{"compound": "amorphous mixed oxide of indium, gallium and zinc in the atomic proportions 2:1:3", "system": "O atom (bonded to 3 In and 1 Zn; 2.92 Å from the defect) at an O vacancy holding one H (charge -1; as H on metal; the missing O was bonded to 3 In; nearest metals In at 2.1 Å, In at 2.6 Å, In at 2.6 Å, Ga at 2.6 Å and Ga at 3.1 Å)", "method": "HSE06 on r2SCAN geometries", "remark": "such values missed their lab check; a learned potential made the glass; the structure isn't a minimum in HSE06; it may ionize in a larger cell; metals trap two of the electrons, and in HSE06 such forms are almost never as stable as charge +1", "¹⁷O quadrupole coupling constant (C_Q) [MHz]": 3.00}
{"compound": "a-Ga-Zn-O (cation ratio Ga:Zn = 1:2)", "system": "O atom (bonded to 2 Ga and 1 Zn; 3.24 Å from the defect) at an O vacancy holding two H (charge 0; as two H on metals; the missing O was bonded to 1 Ga and 3 Zn; nearest metals Ga at 1.8 Å, Zn at 2.1 Å, Zn at 2.2 Å, Zn at 3.1 Å and Zn at 3.2 Å)", "method": "LAK on r2SCAN geometries", "remark": "such values missed their lab check; a learned potential made the glass; includes a lasting rearrangement of the glass", "¹⁷O quadrupole coupling constant (C_Q) [MHz]": 5.30}